Simulation summary

Co [P6₃/mmc, no. 194], biaxial tension, ε_xx = ε_yy, σ_zz = 0, z ⊥ (10-10) | DFT-PBEsol | d(Co–Co) of the most stretched bond at a biaxial strain of 0% 2.457 Å | d(Co–Co) of the most stretched bond at a biaxial strain of 0.8% 2.477 Å | d(Co–Co) of the most stretched bond at a biaxial strain of 2% 2.506 Å | d(Co–Co) of the most stretched bond at a biaxial strain of 4% 2.556 Å | d(Co–Co) of the most stretched bond at a biaxial strain of 6% 2.605 Å
CoAl [Pm-3m], in uniaxial strain normal to (100), lateral lattice held | DFT-r2SCAN (remark: run without spin, though a magnetic state lies lower at the highest stress) | length of the most stretched Co–Co bond at 15% tensile strain 3.243 Å | length of the most stretched Co–Co bond at 18% tensile strain 3.327 Å | length of the most stretched Co–Co bond at 21% tensile strain 3.412 Å | length of the most stretched Co–Co bond at 24% tensile strain 3.497 Å | length of the most stretched Co–Co bond at 27% tensile strain 3.581 Å